The reaction GaCl3(g) + NH2* → NH(GaCl2)* + HCl(g) (exchange with a surface group; the two bonds swap partners) at a surface Ga atom on otherwise adsorbate-free GaN(10-10) surface (H* on an N next to the site, 1.32 nm² cell) was studied in r2SCAN+rVV10 (remark: the saddle covers only part of the step), where its R(Ga-N) in the transition-state geometry, new bond equals 1.88 Å, its R(Cl-H) in the transition-state geometry, new bond equals 1.99 Å, its d(N–H) at the TS (bond cleaved) equals 1.05 Å, its d(Ga–Cl) at the TS (bond cleaved) equals 3.29 Å and its lower bound on the magnitude of the imaginary frequency at the transition state equals 119 cm^-1.
Within PBEsol, Mn on the Al site at the CSL interface between Al-terminated θ-CuAl2(001) and O-terminated α-quartz SiO2(0001) (area per solute 1.08 nm², supercell with 3:5 surface cells, rotation angle 15°, in-plane strains in SiO2 of 3.5% and -0.4%) (remark: not checked against measurements; an idealized interface, with no sites tried inside the SiO2; the partner has distorted) is found to have a solute binding energy at the most stable site relative to a substitutional site in bulk CuAl2, negative if bound of -0.11 eV.